Computed values

HSE06 hybrid DFT run on Rb2Cu2ZrSe4 (C2/m) finished: theoretical Eg^dir = 0.45 eV, theoretical electronic band gap Eg with SOC included = 0.43 eV, theoretical SOC-corrected minimum direct gap = 0.43 eV
HSE06 hybrid DFT run on C10H18MnN2O8 (P21/c) finished: theoretical Eg^dir = 3.97 eV
HSE06 hybrid DFT run on BiMnNbO5 (P-1) finished: theoretical Eg^dir = 3.77 eV, theoretical electronic band gap Eg with SOC included = 3.48 eV
HSE06 hybrid DFT run on AlFeIrO6 (P-31c) finished: theoretical Eg^dir = 1.28 eV
HSE06 hybrid DFT run on Ce2NiPuS5 (Cmc21) finished: theoretical Eg^dir = 0.29 eV
HSE06 hybrid DFT run on CsMgPO4 (P21/c) finished: theoretical Eg^dir = 6.49 eV, theoretical electronic band gap Eg with SOC included = 6.43 eV
HSE06 hybrid DFT run on Rb2NaEuF6 (I4/m) finished: theoretical Eg^dir = 5.23 eV
HSE06 hybrid DFT run on As3O12RbZr2 (R-3c) finished: theoretical Eg^dir = 6.47 eV, theoretical electronic band gap Eg with SOC included = 6.47 eV